compound  space group  system  functional  substitution energy E_sub [eV]
tetragonal lead germanide PbGe₃  P4̄m2, #115  antimony-on-lead substitution, sublattice concentration 1/8  SevenNet-0 (machine-learned potential)  -0.42
rhombohedral yttrium indium nitride Y₃InN₄  R3̄m, #166  tin-on-yttrium substitution (site 1 of 2), sublattice concentration 1/12  r²SCAN  5.25